According to SevenNet-0 (machine-learned potential), C₄CrHfSi₂ in P3m1 (on the lattice of HfMoSi2C4) has a lowest optical phonon at the zone centre (negative if imaginary) of 77.00 cm⁻¹.
At the r²SCAN level, D019 Fe₃Ga (+0.8% biaxial strain in the (10-10) plane) shows a lowest optical phonon at the zone centre (negative if imaginary) of 56.57 cm⁻¹.
According to PBEsol, AlHfPt in P6₃/mmc has a lowest optical phonon at the zone centre (negative if imaginary) of 38.33 cm⁻¹.
At the r²SCAN level, Al₃Ga₂Sb₅ in R3m shows a lowest optical phonon at the zone centre (negative if imaginary) of 36.98 cm⁻¹, a mean lattice thermal conductivity at 300 K of 34.98 W/(m K), a lattice thermal conductivity across the c axis at 300 K of 38.89 W/(m K), a lattice thermal conductivity along the c axis at 300 K of 27.17 W/(m K) and a mean lattice thermal conductivity at 300 K with a single isotope of each element of 35.76 W/(m K).
According to HSE12s+SOC, Cu₂SrTe₂ in I4/mmm (-2.4% uniaxial strain along [100]) has a lowest optical phonon at the zone centre (negative if imaginary) of 55.82 cm⁻¹.
According to HSE06, Ta5Cr in P4/mmm has a lowest optical phonon at the zone centre (negative if imaginary) of 26.12 cm⁻¹.
According to PBEsol, As₂BaMoRu in I-4m2 has a lowest optical phonon at the zone centre (negative if imaginary) of 81.68 cm⁻¹, a resistivity from phonons at 300 K (in the basal plane) of 78.79 μΩ cm, a resistivity from phonons at 300 K (along c) of 487.4 μΩ cm, an electron-phonon coupling constant λ of 0.764 and an electrons' mean free path at 300 K of 1.745 nm.
At the PET-OMat-S (machine-learned potential) level, Cu₂LaNi₃ in P6/mmm (-1.2% biaxial strain in the (0001) plane) shows a lowest optical phonon at the zone centre (negative if imaginary) of 48.21 cm⁻¹.
At the r²SCAN level, Zr2NbCo2 in Immm (+3.6% biaxial strain in the (001) plane) shows a lowest optical phonon at the zone centre (negative if imaginary) of 128.4 cm⁻¹.
At the PBEsol level, Cd₂Hg₅Te₇ in R3m shows a lowest optical phonon at the zone centre (negative if imaginary) of 13.54 cm⁻¹, a mean lattice thermal conductivity at 300 K of 1.648 W/(m K), a lattice thermal conductivity across the c axis at 300 K of 1.700 W/(m K), a lattice thermal conductivity along the c axis at 300 K of 1.545 W/(m K) and a mean lattice thermal conductivity at 300 K with a single isotope of each element of 1.657 W/(m K).
At the r²SCAN level, SrSnHgO2Br2 in Cm shows a lowest optical phonon at the zone centre (negative if imaginary) of 51.50 cm⁻¹, a mean electronic relative permittivity of 4.591 and a long-wavelength refractive index (mean over directions) of 2.143.
According to SevenNet-0 (machine-learned potential), Au₂CaMgSn in I-4m2 has a lowest optical phonon at the zone centre (negative if imaginary) of 35.69 cm⁻¹.